Calculated properties

AlGaIrCa [R3m], V_Ga^{0}, 52-atom supercell, referenced to the pure elements by AM05 (remark: doubtful: it includes the strain energy of another functional's geometry) => formation energy 1.94 eV
ordered In0.75Ga0.25Se [P3m1], Pb_Ga, 1 out of 4 by r²SCAN+D3(BJ) (remark: doubtful: the moment doesn't fit the electron count, so bands are partly filled on this k-mesh) => theoretical gap between filled and empty levels 0.000 eV
ordered Hf0.25Zr0.5Ti0.25N [P-6m2], (11-20) slab, film thickness 4.6 Å by r2SCAN meta-GGA => mean distance to the nearest neighbour 2.058 Å, distance between the film's outermost nuclei 3.042 Å, shortest distance between two atoms 1.936 Å
Al2IrRu3Ta2 [P4mm], (110) slab, film thickness 10.8 Å by BLYP => work function 3.99 eV
NiMgN [P4/mmm], (110) slab, film thickness 8.8 Å by GGA-PBEsol => mean distance to the nearest neighbour 1.905 Å, distance between the film's outermost nuclei 6.795 Å, shortest distance between two atoms 1.770 Å
HgCuSI [Pna21], (010) slab, film thickness 8.3 Å by DFT-LDA => ionization energy 5.46 eV
NiCu3Al2 [P3m1], Pt substituting for Ni (next to 6 Cu and 6 Ni), 25% Pt by r2SCAN meta-GGA (remark: doubtful) => largest spin moment on one atom 0.512 μB
ErNaCl4 [P2/c], (001) slab, film thickness 6.8 Å by GGA-PBEsol => mean distance to the nearest neighbour 2.548 Å, distance between the film's outermost nuclei 5.782 Å, shortest distance between two atoms 2.481 Å
Ga5Mn2 [P4/mbm], (100) slab, film thickness 4.3 Å by HISS => theoretical band gap 0.00 eV
cadmium telluride [Pnma], (110) slab, film thickness 7.9 Å by sX-LDA => electron affinity 3.91 eV; vs lab value: CdTe (zinc blende, F-43m): electron affinity 4.3 eV
Pd4Ag [Immm], (001) surface, 20.8 Å film by HSE06 hybrid DFT => theoretical band gap 0.00 eV
Cu3Ru4O12 [Im-3], S_O, 1 out of 24 by MACE-MPA-0 (machine-learned potential) => substitution energy 2.02 eV